Mg2PdIn2 (I4/mmm) was studied in r2SCAN+rVV10, where its width of the photon-energy range with indefinite permittivity equals 0.00 eV, its CIE 1976 a,b chroma equals 3, its L* colour parameter equals 94, its a* value equals -2, its b* color value (+ yellow, − blue) equals 3 and its smallest eigenvalue of the plasma frequency tensor equals 5.89 eV.

Within r2SCAN+rVV10, As1 Ba2 C6 (P3̄m1, No. 164) is found to have a width of the photon-energy range with indefinite permittivity of 0.79 eV, a CIE 1976 a,b chroma of 16, a L* colour parameter of 49, an a* value of 14, a b* color value (+ yellow, − blue) of -6 and a smallest eigenvalue of the plasma frequency tensor of 1.50 eV.

Within DFT-r2SCAN, TiPd2 (Immm) is found to have a width of the photon-energy range with indefinite permittivity of 0.00 eV, a CIE 1976 a,b chroma of 4, a L* colour parameter of 76, an a* value of -3, a b* color value (+ yellow, − blue) of -3 and a smallest eigenvalue of the plasma frequency tensor of 3.73 eV.

Y3ZnC (Cmcm) was studied in DFT-r2SCAN, where its width of the photon-energy range with indefinite permittivity equals 0.00 eV, its CIE 1976 a,b chroma equals 8, its L* colour parameter equals 71, its a* value equals 5, its b* color value (+ yellow, − blue) equals 7 and its smallest eigenvalue of the plasma frequency tensor equals 1.15 eV.

the lithium indium antimonide LiInSb (F4̄3m, No. 216) was studied in DFT-r2SCAN, where its width of the photon-energy range with indefinite permittivity equals 0.00 eV, its CIE 1976 a,b chroma equals 8, its L* colour parameter equals 84, its a* value equals 4, its b* color value (+ yellow, − blue) equals -7 and its smallest eigenvalue of the plasma frequency tensor equals 6.97 eV.

the platinum zinc silicide PtZnSi (F4̄3m, No. 216) was studied in DFT-r2SCAN, where its width of the photon-energy range with indefinite permittivity equals 0.00 eV, its CIE 1976 a,b chroma equals 41, its L* colour parameter equals 93, its a* value equals -10, its b* color value (+ yellow, − blue) equals 39 and its smallest eigenvalue of the plasma frequency tensor equals 8.38 eV.

Within DFT-r2SCAN, hafnium silicon telluride (HfSiTe) (P4/nmm, No. 129) is found to have a width of the photon-energy range with indefinite permittivity of 0.69 eV, a CIE 1976 a,b chroma of 6, a L* colour parameter of 65, an a* value of 3, a b* color value (+ yellow, − blue) of -5 and a smallest eigenvalue of the plasma frequency tensor of 0.96 eV.

Within DFT-r2SCAN, the magnesium tungsten boride MgWB₄ (Immm, No. 71) is found to have a width of the photon-energy range with indefinite permittivity of 0.00 eV, a CIE 1976 a,b chroma of 7, a L* colour parameter of 73, an a* value of 3, a b* color value (+ yellow, − blue) of 7 and a smallest eigenvalue of the plasma frequency tensor of 3.22 eV.

Within DFT-r2SCAN, SrCd2Ge2 (I4/mmm) is found to have a width of the photon-energy range with indefinite permittivity of 0.00 eV, a CIE 1976 a,b chroma of 1, a L* colour parameter of 77, an a* value of -1, a b* color value (+ yellow, − blue) of -1 and a smallest eigenvalue of the plasma frequency tensor of 3.66 eV.